1. rhombohedral ordered Ge1.5Si1.5N4 (R3), neutral Ge vacancy (V_{Ge}), 28-site supercell: PBEsol mean outward shift of the defect site's first shell of neighbours 0.001 Å, largest shift of a host atom 0.125 Å
2. Mg4STe3 (P3m1), neutral Mg vacancy (site 3 of 4), 32-atom cell: PBE mean outward shift of the defect site's first shell of neighbours -0.136 Å, largest shift of a host atom 0.177 Å
3. hexagonal In2GaAlO6 (P-6m2), neutral O vacancy (V_{O}) (next to 1 Ga and 3 In), 30-site supercell: r2SCAN mean outward shift of the defect site's first shell of neighbours -0.033 Å, largest shift of a host atom 0.162 Å
4. hexagonal W2MoC3 (P-6m2), neutral Mo on the W site (Mo_{W}), 24-site supercell: r2SCAN mean outward shift of the defect site's first shell of neighbours 0.004 Å, largest shift of a host atom 0.005 Å
5. trigonal ScInAlN3 (P3m1), neutral Al on the In site (Al_{In}), 24-site supercell: PBE mean outward shift of the defect site's first shell of neighbours -0.115 Å, largest shift of a host atom 0.366 Å
6. trigonal ordered Ga0.25Al0.75N (P3m1), neutral Al vacancy (V_{Al}) (site 3 of 3), 32-site supercell: LDA mean outward shift of the defect site's first shell of neighbours 0.222 Å, largest shift of a host atom 0.237 Å
7. tetragonal V2MnFe (P4/mmm), neutral vanadium vacancy (Vac_{V}), 32-site supercell: PBE mean outward shift of the defect site's first shell of neighbours 0.007 Å, largest shift of a host atom 0.085 Å
8. trigonal ordered Mg0.25Zn0.75S (P3m1), neutral S vacancy (V_{S}) (site 1 of 4), 32-site supercell: PBEsol mean outward shift of the defect site's first shell of neighbours -0.206 Å, largest shift of a host atom 0.640 Å
9. monoclinic Pt3TeS3Se2 (Cm), neutral S on the Se site (S_{Se}) (site 1 of 2), 27-site supercell: PBE+D3(BJ) mean outward shift of the defect site's first shell of neighbours -0.027 Å, largest shift of a host atom 0.037 Å
10. A15 Mo3Ge (Pm-3n), neutral Ge vacancy, 32-atom cell: LDA mean outward shift of the defect site's first shell of neighbours -0.051 Å, largest shift of a host atom 0.052 Å
11. francisite (Cu3BiSe2O8Cl), neutral Cu vacancy (V_{Cu}) (site 1 of 2), 30-site supercell: PBE+D3(BJ) mean outward shift of the defect site's first shell of neighbours 0.156 Å, largest shift of a host atom 0.822 Å
12. GeSi5N8 (Pm), neutral N vacancy (site 3 of 8), 42-atom cell: PBE mean outward shift of the defect site's first shell of neighbours -0.088 Å, largest shift of a host atom 0.216 Å
13. Na2MgZnAs2 (P-4m2), neutral Na-on-Mg antisite, under -2% of biaxial strain in the (001) plane, 24-atom cell: PBEsol mean outward shift of the defect site's first shell of neighbours 0.028 Å, largest shift of a host atom 0.077 Å
14. orthorhombic W2MoSi6 (C222), neutral W vacancy (V_{W}), 36-site supercell: r2SCAN mean outward shift of the defect site's first shell of neighbours -0.077 Å, largest shift of a host atom 0.125 Å
15. Cu3Au-type PdAu3, neutral Pd vacancy (V_{Pd}), 32-site supercell: PBE mean outward shift of the defect site's first shell of neighbours -0.032 Å, largest shift of a host atom 0.032 Å
16. orthorhombic Co2NiSi6 (Immm), neutral Si on the Co site (Si_{Co}), 36-site supercell: PBE mean outward shift of the defect site's first shell of neighbours 0.129 Å, largest shift of a host atom 0.142 Å
17. monoclinic ordered GaAs0.8Sb0.2 (Cm), neutral Ga vacancy (V_{Ga}) (site 1 of 5), 30-site supercell: LDA mean outward shift of the defect site's first shell of neighbours -0.260 Å, largest shift of a host atom 0.321 Å
18. ZrSiC2 (P3m1), neutral C vacancy (next to 1 Si and 3 Zr), 32-atom cell: r2SCAN mean outward shift of the defect site's first shell of neighbours -0.091 Å, largest shift of a host atom 0.147 Å
19. Hf3ZrS5Se3 (Pm), neutral S vacancy (site 4 of 5), 24-atom cell: PBE+D3(BJ) mean outward shift of the defect site's first shell of neighbours 0.069 Å, largest shift of a host atom 0.082 Å
20. trigonal Ga2BAs3 (P3m1), neutral B vacancy (V_{B}), 24-site supercell: r2SCAN mean outward shift of the defect site's first shell of neighbours -0.063 Å, largest shift of a host atom 0.599 Å
21. tetragonal ordered InSb0.5As0.5 (P-4m2), neutral As vacancy (V_{As}), 32-site supercell: PBE mean outward shift of the defect site's first shell of neighbours 0.052 Å, largest shift of a host atom 0.622 Å
22. orthorhombic Sn2SiGeO8 (Immm), neutral O vacancy (V_{O}) (next to 1 Ge, 1 Si and 1 Sn), 24-site supercell: r2SCAN mean outward shift of the defect site's first shell of neighbours -0.179 Å, largest shift of a host atom 0.700 Å
23. In4GaAlP6 (P1), neutral In vacancy (site 2 of 4), 36-atom cell: PBEsol mean outward shift of the defect site's first shell of neighbours -0.422 Å, largest shift of a host atom 0.781 Å
24. monoclinic In2Ga2As3Sb (Pm), neutral As on the Ga site (As_{Ga}) (next to 4 As), 32-site supercell: r2SCAN mean outward shift of the defect site's first shell of neighbours 0.131 Å, largest shift of a host atom 0.183 Å